Calculated properties

[r2SCAN] PbMg2ZrO6 [R3], (01-12) surface: surface energy γ = 1.3 J/m²